Simulation summary

Crystal; Symmetry; Case; Functional; Total spin moment per cell [μ_B]; Highest spin moment of any atom [μ_B]
rorisite (CaFCl); P4/nmm; neutral Ca vacancy, under +1.2% of biaxial strain in the (001) plane, 24-atom cell; r2SCAN+rVV10; 2; 0.335
wurtz-kesterite Li2CoSnS4; -; neutral S vacancy (VS) (site 1 of 4), 32-atom cell; DFT-LDA; 12; 2.321
RbKAu2S2; Amm2; As substituting for S (6-fold site), 1 in 8; r2SCAN meta-GGA; 1; 0.338
Ta3WO6; R3; V substituting for Ta (site 3 of 3), 1 in 12; HSEsol; 0.004; 2.193
VPt2Se6; P-31m; In substitutional on Pt (In_Pt), 25% In; HSE06+D3(BJ); 1.777; 1.280
manganese monoselenide; I-4m2; Fe substitutional on Mn (FeMn), 1 in 16; DFT (PBEsol); 1; 4.009
aluminium antimonide; F-43m; Cr substitutional on Al (CrAl), 1 in 16; DFT (PBEsol); 3; 3.167
CuCNS; P63mc; Co substituting for Cu, 1 in 8; r2SCAN meta-GGA; 2; 1.685